Task: estimate the r²SCAN result for a Sn atom occupying a Hf lattice site next to a C atom occupying an O lattice site in monoclinic hafnia [P2<sub>1</sub>/c] (lowest-energy configuration for each charge state) (remark: not checked against measurements).
Answer: minimum eigenvalue of the elastic dipole tensor P(q = -2), electron chemical potential at the VBM (positive for a defect that expands the host) 5.6 eV, median eigenvalue of P<sub>ij</sub> for q = -2 and E<sub>F</sub> = E<sub>v</sub> (positive = lattice expansion) 12.6 eV and highest principal component of the elastic dipole tensor, P<sub>max</sub> (charge state -2, Fermi level at the valence band maximum, positive for expansion of the host) 20.9 eV